Simulation summary

According to r²SCAN on HSE06 geometries, La on Hf's site next to Zr on Hf's site in monoclinic HfO2 [P21/c] (charge +2, spin 3/2, about C1 symmetry) has a spin population summed over all Hf atoms of -0.09 electrons, a spin population summed over all La atoms of 0.04 electrons, a spin population summed over all O atoms of 3.07 electrons and a spin population summed over all Zr atoms of -0.02 electrons.
According to r²SCAN on HSE06 geometries, the V_O-La_Hf associate in hafnon (hafnium orthosilicate) (charge +2, spin 1/2, about C1 symmetry) (remark: the defect's images may have set the spin's place) has a spin population summed over all Hf atoms of -0.02 electrons, a spin population summed over all La atoms of 0.01 electrons, a spin population summed over all O atoms of 1.03 electrons and a spin population summed over all Si atoms of -0.01 electrons.